Computed values

| Formula | Symmetry | Functional | Formation energy per atom [eV atom⁻¹] |
|---|---|---|---|
| Pb₂CaS₃ | No. 164 | PBEsol | -1.1 |
| RuGe₂Al₆ | No. 189 | r²SCAN | -0.2 |